DFT (r2SCAN) run on Ta2WN3 [P3, no. 143], Ti atom occupying a W lattice site (Ti_W), 1 in 6 finished: density of states within about 0.4 eV of the Fermi level = 0.314 states/eV per atom
DFT (r2SCAN) run on Ti2RhC [R-3m, no. 166], S atom occupying a C lattice site (S_C), 1 in 7 finished: density of states within about 0.4 eV of the Fermi level = 0.602 states/eV per atom
HISS run on La4Sn3 [I-43d, no. 220] (remark: doubtful: the average over energy may be far from the value at the Fermi level itself, and can even change the other way) finished: density of states within about 0.4 eV of the Fermi level = 0.376 states/eV per atom
MS1 run on Ba2SrRu3O9 [R-3m, no. 166] finished: density of states within about 0.4 eV of the Fermi level = 0.580 states/eV per atom
DFT (PBEsol) run on Sc4CoAl3 [P4/mmm, no. 123], Ru atom occupying a Co lattice site (Ru_Co), 1 in 4 finished: density of states within about 0.4 eV of the Fermi level = 0.505 states/eV per atom, spin polarisation near the Fermi level = 4.94 %, net spin moment of the cell = 1.567 μB, largest spin moment on one atom = 0.706 μB
r²SCAN+SOC run on Ta2Nb5 [C2/m, no. 12], neutral antisite Nb on the Ta sublattice (Nb_Ta), 28-atom cell finished: density of states within about 0.4 eV of the Fermi level = 1.303 states/eV per atom
r²SCAN+SOC run on Au3Sb2 [R-3m, no. 166], Pb atom occupying a Sb lattice site (Pb_Sb), 1 in 14 finished: density of states within about 0.4 eV of the Fermi level = 0.429 states/eV per atom
hybrid DFT (HSE06) run on Ni5Ge2 [Cccm, no. 66], neutral antisite Ni on the Ge sublattice (Ni_Ge), 28-atom cell finished: density of states within about 0.4 eV of the Fermi level = 0.473 states/eV per atom
HSEsol run on BaSrPdAg [F-43m, no. 216], Cd atom occupying an Ag lattice site (Cd_Ag), 1 in 8 finished: density of states within about 0.4 eV of the Fermi level = 0.498 states/eV per atom
hybrid DFT (HSE06) run on TaV3Ga2C2 [P3m1] finished: density of states within about 0.4 eV of the Fermi level = 0.399 states/eV per atom, shear modulus (Hill average) = 131.2 GPa, Young's modulus (Hill average) = 322.2 GPa, elastic constant C11 = 358.1 GPa, elastic constant C12 = 88.30 GPa, elastic constant C13 = 139.7 GPa
DFT (LDA) run on Au5Ag4 [I4/mmm], Hg substituting for Au (next to 4 Ag and 8 Au), 1 in 15 finished: density of states within about 0.4 eV of the Fermi level = 0.306 states/eV per atom
r²SCAN+SOC run on Y2Cu3GaGe4 [C222] finished: density of states within about 0.4 eV of the Fermi level = 0.198 states/eV per atom
HSE03 run on tetragonal Pt3Al [P4/mbm, no. 127], Ag atom occupying an Al lattice site (Ag_Al), 1 in 8 finished: density of states within about 0.4 eV of the Fermi level = 0.503 states/eV per atom
DFT (r2SCAN) run on CrPt [P4/mmm, no. 123], neutral antisite Cr on the Pt sublattice (Cr_Pt), 32-atom cell (remark: not the ground state; doubtful) finished: density of states within about 0.4 eV of the Fermi level = 0.846 states/eV per atom, spin polarisation near the Fermi level = 40.66 %, net spin moment of the cell = 24.39 μB, largest spin moment on one atom = 2.837 μB
DFT (r2SCAN) run on Sc6IrCo5 [C2/m], Mn substituting for Co (site 1 of 3), 1 in 15 finished: density of states within about 0.4 eV of the Fermi level = 0.447 states/eV per atom, spin polarisation near the Fermi level = -0.58 %, net spin moment of the cell = 7.103 μB, largest spin moment on one atom = 3.744 μB
hybrid DFT (HSE06) run on Pt5Cu2Ga [Pbam, no. 55] finished: density of states within about 0.4 eV of the Fermi level = 0.417 states/eV per atom
MN15-L run on WTi2Si2C5 [R3m, no. 160] finished: density of states within about 0.4 eV of the Fermi level = 0.256 states/eV per atom
DFT (PBEsol) run on Mg2Sc2Ag3Zn [P-4m2, no. 115] finished: density of states within about 0.4 eV of the Fermi level = 0.577 states/eV per atom, shear modulus (Hill average) = 33.31 GPa, Young's modulus (Hill average) = 87.91 GPa, elastic constant C11 = 140.4 GPa, elastic constant C12 = 32.32 GPa, elastic constant C13 = 70.41 GPa
AM05 run on A15 Nb3Pt [Pm-3n, no. 223] finished: density of states within about 0.4 eV of the Fermi level = 1.116 states/eV per atom
DFT (PBEsol) run on CrIn2Se4 [Imma], neutral Cr-on-In antisite (6-fold site), 28-atom cell finished: density of states within about 0.4 eV of the Fermi level = 0.332 states/eV per atom, spin polarisation near the Fermi level = 0.22 %, net spin moment of the cell = 15.89 μB, largest spin moment on one atom = 3.040 μB
DFT (r2SCAN) run on CrRh3 [Pm-3m], Ru substituting for Rh, 1 in 24 (remark: doubtful) finished: density of states within about 0.4 eV of the Fermi level = 1.008 states/eV per atom, spin polarisation near the Fermi level = 23.28 %, net spin moment of the cell = 13.59 μB, largest spin moment on one atom = 2.855 μB
DFT (r2SCAN) run on Ta2Sn4Pt2PSe15 [P3m1, no. 156], far pair finished: density of states within about 0.4 eV of the Fermi level = 0.296 states/eV per atom
DFT (PBEsol) run on MgZn5Sc3As6 [R3, no. 146] finished: density of states within about 0.4 eV of the Fermi level = 0.434 states/eV per atom, energy of mixing from Mg2ScAs2 and Zn2ScAs2 in the P-3m1 structure = 1.462 meV/atom
DFT (r2SCAN) run on Sc2InSe [R-3m] finished: density of states within about 0.4 eV of the Fermi level = 0.476 states/eV per atom